| compound | space group | system | functional | remark | substitution energy [eV] |
|---|---|---|---|---|---|
| Ti6Ni7Al16 | Fm-3m | Cd substituting for Al (12-fold site), 1 in 16 | HSE06 | - | 1.9 |
| 2H-molybdenum diselenide | - | Y on the Mo site, 1 in 8 | mBEEF | doubtful: it includes the strain energy of another functional's geometry | 0.4 |
| tetragonal Nb3B2 | P4/mbm, tetragonal | In on the Nb site (6-fold site), 1 in 18 | r2SCAN | - | 4.1 |
| tetragonal SnZrHf | P4/nmm, tetragonal | Pb on the Sn site, 1 in 8 | PBEsol | - | 0.8 |
| La2W2O9 | P-1 | Lu substituting for W (6-fold site), 1 in 4 | HSE06 | doubtful | 4.4 |
| tetragonal ZnAg3Y4 | P4/mmm, tetragonal | Sn on the Zn site, 1 in 4 | r2SCAN+SOC | doubtful: it includes the strain energy of another functional's geometry | -0.7 |
| rhombohedral ZrSc2N2 | R-3m, rhombohedral | In on the Sc site, 1 in 14 | r2SCAN | - | 1.7 |
| delta′-dititanium nitride | I4_1/amd, tetragonal | Na on the Ti site, 1 in 20 | r2SCAN | - | 3.4 |
| rhombohedral AlCe3C | R-3m, rhombohedral | Pb on the Al site, 1 in 7 | r2SCAN | doubtful: it includes the strain energy of another functional's geometry | -1.3 |
| tetragonal Pd4LaGe2 | P4_2/mnm, tetragonal | Al on the Ge site, 1 in 8 | r2SCAN | - | -0.2 |
| tetragonal tantalum arsenide | I4_1md, tetragonal | Ag on the Ta site, 1 in 18 | r2SCAN+D3(BJ)-ATM+SOC | doubtful: it includes the strain energy of another functional's geometry | 3.6 |
| stannite-type copper cadmium tin selenide | - | Rh on the Sn site, 1 in 4 | r2SCAN+SOC | doubtful: it includes the strain energy of another functional's geometry | 1.4 |
| Pt12GaSn3 | P4/mmm | Au substituting for Pt (site 2 of 5), 1 in 24 | r2SCAN+rVV10+SOC | doubtful: it includes the strain energy of another functional's geometry | 0.7 |
| monoclinic AgCsTeS3 | P2_1/c, monoclinic | Cd on the Ag site, 1 in 4 | r2SCAN+rVV10 | - | -0.2 |
| rhombohedral PtTe | R-3m, rhombohedral | Cr on the Pt site, 1 in 14 | r2SCAN | doubtful: it includes the strain energy of another functional's geometry | 0.8 |
| rhombohedral GdCsS2 | R-3m, rhombohedral | Rb on the Cs site, 1 in 7 | optPBE-vdW | doubtful: it includes the strain energy of another functional's geometry | 0.0 |
| tetragonal lanthanum platinum borocarbide | I4/mmm, tetragonal | P on the C site, 1 in 5 | PBEsol | - | 0.7 |
| orthorhombic Sc3S4 | Cmmm, orthorhombic | Bi on the Sc site (site 2 of 2), 1 in 12 | r2SCAN | - | 5.6 |
| stannite CZGS | - | Cd on the Zn site, 1 in 5 | r2SCAN+rVV10 | - | 0.4 |
| chalcopyrite zinc germanium arsenide | - | Be on the Zn site, 1 in 8 | r2SCAN | doubtful | 0.1 |
| B20 ruthenium monosilicide | - | Re on the Ru site, 1 in 16 | r2SCAN | - | 0.9 |
| monoclinic CuLaSe2 | P2_1/c, monoclinic | Sb on the Se site (3-fold site), 1 in 16 | r2SCAN+D3(BJ) | doubtful: it includes the strain energy of another functional's geometry | 2.3 |
| Cu11Al | P-62m | Au substituting for Cu (site 4 of 4), 1 in 33 | OFR2 | doubtful: it includes the strain energy of another functional's geometry | 0.0 |
| rhombohedral TaLi7O6 | R3, rhombohedral | Fe on the Li site (site 1 of 3), 1 in 28 | PBEsol | - | 4.7 |